DFT results

| crystal | space group | method | softest optical mode frequency at q = 0 (negative if unstable) [cm⁻¹] |
|---|---|---|---|
| RhCo₃ | Imm2 | DFT-LDA | 153.8 |